Simulation summary

Compound & Symmetry & System & Method & Softest optical mode frequency at q = 0 (negative if unstable) [cm⁻¹] \\
\hline
Rb2TiCl4Br2 & I4/mmm & +2.4% equibiaxial strain in (001) & PET-OMat-S+D3(BJ) (machine-learned potential) & 22.23 \\
Ag2HgSiS2Se2 & Fmm2 & - & r²SCAN & 11.37 \\